When an O atom (bonded to 1 Ga and 2 Zn; 3.44 Å from the defect) at an O vacancy holding two H (charge +2; as one H on metal and a hydroxyl; the missing O was bonded to 2 In and 1 Ga; nearest metals Ga at 1.9 Å, In at 2.0 Å, In at 2.3 Å, Ga at 3.3 Å and Zn at 3.6 Å) in InGaZnO4 quenched into the amorphous state at 3 K ps⁻¹ is calculated with r2SCAN meta-GGA (remark: such values missed their lab check; a learned potential made the glass), the quadrupole coupling C_Q of ¹⁷O is -3.69 MHz and the field-gradient asymmetry η is 0.80.